DFT results

According to Boltzmann transport at a constant relaxation time (r²SCAN's bands fitted to HSE06's, with spin-orbit coupling), strontium tin iodide (Sr3SnI2) in C2/m (temperature: 900, bands: hse06, doping: 19) has a thermopower at 900 K for 10¹⁹ cm⁻³ hole doping within the constant scattering time approximation of 260 μV/K, a m*_cond (10¹⁹ holes/cm³, 900 K) of 1.60 m0, a Fermi surface complexity factor at a hole concentration of 10¹⁹ cm⁻³ and 900 K of 0.8, a peak thermoelectric power factor (PF) for holes at 900 K with a constant relaxation time of 10 fs of 15.6 μW/(cm K²), a p-type PF_max (best axis, 900 K, τ = 10 fs) of 22.9 μW/(cm K²) and a p-type power factor anisotropy at 900 K (best-axis peak over worst-axis value at the same doping) of 16.6. According to Boltzmann transport at a constant relaxation time (r²SCAN's bands fitted to HSE06's, with spin-orbit coupling), Au3NbTe4 in P-43m (temperature: 900, bands: hse06, doping: 19) has a thermopower at 900 K for 10¹⁹ cm⁻³ hole doping within the constant scattering time approximation of 389 μV/K, a m*_cond (10¹⁹ holes/cm³, 900 K) of 0.46 m0, a Fermi surface complexity factor at a hole concentration of 10¹⁹ cm⁻³ and 900 K of 1.8, a peak thermoelectric power factor (PF) for holes at 900 K with a constant relaxation time of 10 fs of 42.4 μW/(cm K²), a p-type PF_max (best axis, 900 K, τ = 10 fs) of 42.4 μW/(cm K²) and a p-type power factor anisotropy at 900 K (best-axis peak over worst-axis value at the same doping) of 1.0. According to Boltzmann transport at a constant relaxation time (r²SCAN's bands fitted to HSE06's, with spin-orbit coupling), thallium bismuth sulfide (TlBiS4) in Ibca (temperature: 900, bands: hse06, doping: 19) has a thermopower at 900 K for 10¹⁹ cm⁻³ hole doping within the constant scattering time approximation of 265 μV/K, a m*_cond (10¹⁹ holes/cm³, 900 K) of 0.28 m0, a Fermi surface complexity factor at a hole concentration of 10¹⁹ cm⁻³ and 900 K of 1.0, a peak thermoelectric power factor (PF) for holes at 900 K with a constant relaxation time of 10 fs of 28.6 μW/(cm K²), a p-type PF_max (best axis, 900 K, τ = 10 fs) of 47.6 μW/(cm K²) and a p-type power factor anisotropy at 900 K (best-axis peak over worst-axis value at the same doping) of 12.2. According to Boltzmann transport at a constant relaxation time (r²SCAN's bands fitted to HSE06's, with spin-orbit coupling), Mg6As3P in P-3m1 (temperature: 900, bands: hse06, doping: 19) has a thermopower at 900 K for 10¹⁹ cm⁻³ hole doping within the constant scattering time approximation of 366 μV/K, a m*_cond (10¹⁹ holes/cm³, 900 K) of 0.46 m0, a Fermi surface complexity factor at a hole concentration of 10¹⁹ cm⁻³ and 900 K of 1.4, a peak thermoelectric power factor (PF) for holes at 900 K with a constant relaxation time of 10 fs of 18.7 μW/(cm K²), a p-type PF_max (best axis, 900 K, τ = 10 fs) of 35.3 μW/(cm K²) and a p-type power factor anisotropy at 900 K (best-axis peak over worst-axis value at the same doping) of 3.5. At the Boltzmann transport at a constant relaxation time (r²SCAN's bands fitted to HSE06's, with spin-orbit coupling) level, AgCuB2Se4 in P222_1 (temperature: 900, bands: hse06, doping: 19) shows a thermopower at 900 K for 10¹⁹ cm⁻³ hole doping within the constant scattering time approximation of 508 μV/K, a m*_cond (10¹⁹ holes/cm³, 900 K) of 1.03 m0, a Fermi surface complexity factor at a hole concentration of 10¹⁹ cm⁻³ and 900 K of 2.2, a peak thermoelectric power factor (PF) for holes at 900 K with a constant relaxation time of 10 fs of 53.6 μW/(cm K²), a p-type PF_max (best axis, 900 K, τ = 10 fs) of 68.8 μW/(cm K²) and a p-type power factor anisotropy at 900 K (best-axis peak over worst-axis value at the same doping) of 2.2. According to Boltzmann transport at a constant relaxation time (r²SCAN's bands fitted to HSE06's, with spin-orbit coupling), ThZr6Ni7In3PbBi3 in R3 (temperature: 900, bands: hse06, doping: 19) has a thermopower at 900 K for 10¹⁹ cm⁻³ hole doping within the constant scattering time approximation of -76 μV/K, a m*_cond (10¹⁹ holes/cm³, 900 K) of 1.58 m0, a Fermi surface complexity factor at a hole concentration of 10¹⁹ cm⁻³ and 900 K of 1.5, a peak thermoelectric power factor (PF) for holes at 900 K with a constant relaxation time of 10 fs of 31.1 μW/(cm K²), a p-type PF_max (best axis, 900 K, τ = 10 fs) of 32.6 μW/(cm K²) and a p-type power factor anisotropy at 900 K (best-axis peak over worst-axis value at the same doping) of 1.1.